Formula & Space group & System & Functional & Remark & Result \\
\hline
α-Ge & - & nearest-neighbor S$_{\mathrm{Ge}}$–O$_{\mathrm{i}}$ pair, at the measured lattice, charge +2, atom: O with 2 Ge at 1.76 to 1.81 Å, part of the defect & r2SCAN ΔSCF & such values missed their lab check; one k-point can split like atoms by about 0.3 eV & O 1s core-level shift with respect to the oxygen interstitial in the 0 charge state 0.72 eV; initial-state contribution to the O 1s core-level shift relative to interstitial O in charge state 0 0.72 eV; core-hole screening contribution to the O 1s binding-energy shift with respect to the oxygen interstitial with charge 0 0.00 eV \\
gas-phase dissociative ionization e⁻ + AsMe2(SMe) → AsMe(SMe) + CH3⁺ + 2 e⁻ & - & - & r2SCAN-D4//ωB97X-D3(BJ) & not checked against measurements & 0 K thermochemical threshold energy 12.47 eV \\
H$_2$O on fluorinated cubic bixbyite In$_2$O$_3$(111) at 10.1 F nm⁻² & - & undissociated, 0.56 molecules/nm² & RPBE-D3//r2SCAN+rVV10 & not checked against measurements; one of several forms of this termination; a bond of the surface opens & energy of adsorption, negative when adsorption is favorable -1.05 eV \\
amorphous Ta$_2$O$_5$ surface with an OH density of 4.7 nm⁻² & - & reaction HfCl4 → HfCl3* + Cl*, lateral cell area: 1.27 nm² & rev-vdW-DF2//r2SCAN+rVV10 & not checked against measurements; one patch of a glass that a learned potential made; the slab has a lower form & energy of the adsorbed products relative to the separated reactants -1.75 eV \\
W substituting for Ni in amorphous Ni$_{60}$Nb$_{40}$ & - & site average & PBEsol on r2SCAN geometries & not checked against measurements; a learned potential made the glass; only 2 sites gave a value & E$_{sub}$ (vs. bulk W and bulk Ni) 1.32 eV \\
one Sb atom filling a monovacancy 4.0 Å beneath the Rh(110) surface & - & - & rev-vdW-DF2 & - & vertical offset of Sb above the highest atoms of the clean substrate -3.88 Å; Sb displacement from the ideal lattice site 0.08 Å; d$_{min}$(Sb–Rh) 2.71 Å; Bader charge on Sb 0.77 e; greatest distance moved by a host atom 0.09 Å \\
amorphous Ga-Zn-O with Ga:Zn = 1:5 & - & Zn atom (neighbours O at 1.93, 1.95, 1.97 and 2.07 Å; nearest metal Zn at 2.77 Å; 2.82 Å from the defect) at an O vacancy (charge +1; the missing O was bonded to 1 Ga and 2 Zn; nearest metals Zn at 1.7 Å, Zn at 1.8 Å, Ga at 2.5 Å, Zn at 2.7 Å and Zn at 2.8 Å) & LAK on r2SCAN geometries & not checked against measurements; a learned potential made the glass; the isotropic part lacks core polarization; this form is never the stable one in HSE06 & isotropic part of the ⁶⁷Zn hyperfine interaction -15.7 MHz; zinc-67 principal hyperfine parameter A of smallest magnitude -13.4 MHz; ⁶⁷Zn hyperfine principal value (intermediate in magnitude) -15.8 MHz; ⁶⁷Zn hyperfine tensor eigenvalue of greatest magnitude -18.0 MHz \\
O⁻ + IrOCl⁺ ion-pair channel of gas-phase IrO$_2$Cl under electron impact & - & - & PBE0-D3(BJ)//ωB97X-D3(BJ) & not checked against measurements & 0 K thermochemical threshold energy 13.37 eV \\
the reaction TiBr4(g) + 7/2 [AlI3]2(g) + 13/2 H2(g) → Al3Ti(s) + 4 AlBrI2(g) + 13 HI(g) & - & - & ωB97M-V with measured sublimation enthalpies and rev-vdW-DF2's formation energy of the solid & this method missed its lab check & heat of reaction at 298 K (ΔH) 13.79 eV \\
ZrCl4 adsorbed on amorphous HfO2 with 6.7 OH per nm² & - & coverage 0.84 per nm², intact & RPA+rSE@PBEsol//r2SCAN+rVV10 & not checked against measurements; one small patch, and a learned potential made the glass; a bond of the surface opens & energy of adsorption, negative when adsorption is favorable -2.87 eV \\
reaction Ti(N(CH3)2)4* + H* → Ti(N(CH3)2)3* + HN(CH3)2* on Si-terminated C54-TiSi2(111) & - & - & harmonic transition-state theory on rev-vdW-DF2 & this method missed its lab check on barriers; a lower path, on which other bonds change too, may exist; the barrier may be far too high, as the path may not begin at the reactant's lowest pose; only an estimate, as no saddle converged & base-10 logarithm of the per-site forward rate constant in s⁻¹ at 200 °C and unit coverages 2.2; base-10 logarithm of the per-site forward rate constant in s⁻¹ at 300 °C and unit coverages 4.5; base-10 logarithm of the per-site forward rate constant in s⁻¹ at 400 °C and unit coverages 6.1; log10 of the backward rate constant in site⁻¹ s⁻¹ at 300 °C and unit coverages 3.1 \\
amorphous Ga-Zn-O with Ga:Zn = 1:2 & - & Ga atom (bonded to 4 O; 3.04 Å from the defect) at an O vacancy holding two H (charge +2; as one H on metal and a hydroxyl; the missing O was bonded to 2 Ga and 1 Zn; nearest metals Ga at 1.8 Å, Ga at 1.9 Å, Zn at 2.3 Å, Zn at 2.7 Å and Zn at 3.6 Å) & LAK on r2SCAN geometries & such values missed their lab check; a learned potential made the glass & C_Q (e²qQ/h) of ⁷¹Ga 11.7 MHz \\
gaseous Al(SiH3)Cl2 & - & name: dichloro(silyl)aluminium & B2GP-PLYP-D3(BJ)//ωB97X-D3(BJ) & not checked against measurements & vertical ionization potential 10.37 eV; IE_ad 9.39 eV; electron affinity at the fixed neutral geometry 0.20 eV; EA_adiab 1.16 eV; anion vertical detachment energy 2.14 eV \\
W(001)/orthorhombic Hf$_{0.5}$Zr$_{0.5}$O$_2$/W(001) stack & - & Zr atom (bonded to 5 O at 1.90 to 2.10 Å; 3.5 Å into the orthorhombic Hf0.5Zr0.5O2 from the electrode's outer plane that the polarization points away from) in a stack & r2SCAN ΔSCF & atoms' shifts narrowly missed their lab check; one small model of the interface; a final state screened by an electron from the metal, up to 1 eV under the poorly screened one; the oxide's binding energies are probably too high & Zr 3d BE shift vs. ZrF$_4$(g) (solid from E$_F$, gas from E$_{vac}$) -9.37 eV \\
zinc-blende BP & F$\bar{4}$3m, #216 & As$_{\mathrm{B}}$ & r2SCAN with HSE06 band edges & - & zero-phonon line for electron capture in charge state +2 0.98 eV; reorganisation energy λ for electron capture by a centre of charge +2 0.09 eV; mean phonon energy E$_{ph}$ for capture of an electron by the +2 charge state 61 meV; lower limit of the Huang-Rhys parameter for electron capture at q = +2 1.5; classical ΔE$_b$ for nonradiative electron capture at charge +2 2.22 eV; spectral width of the emission at T = 300 K (e⁻ capture, initial q = +2) 0.19 eV \\
initially bare Ir(111), after adsorbing 5.2 F per nm² & - & 0.76 nm² cell & r2SCAN+rVV10 & from a provisional projection & baseline mean ICOHP per surviving Ir–Ir back bond, prior to modification, surface Ir that goes on to bond 1 added F -1.53 eV; mean ICOHP of remaining iridium–iridium back bonds after the modification at surface Ir attached to 1 added F -1.44 eV \\